Calculated properties

crystal & space group & theory & result \\
\hline
Ca$_2$PbO$_4$ & Pbam & r²SCAN & hole effective mass in the heaviest direction 4.638 m₀; vertical energy spacing from the valence band edge to the next band below 0.34 eV \\
MnCoAl$_2$ & P4/mmm & r²SCAN & E$_{form}$ -0.41 eV per atom \\